Computed values

| Compound | Space group | System | Functional | Mean U by linear response [eV] | Mean V to the ligands by linear response [eV] | D share of the valence-band top by PBEsol+U+V [%] |
|---|---|---|---|---|---|---|
| K₃CoI₅ | No. 62 | element: Co | PBEsol+U+V | 4.77 | -0.22 | 2 |
| Sc2V4O9 | P-3c1 | element: V | PBEsol+U+V | 6.01 | 1.10 | 50 |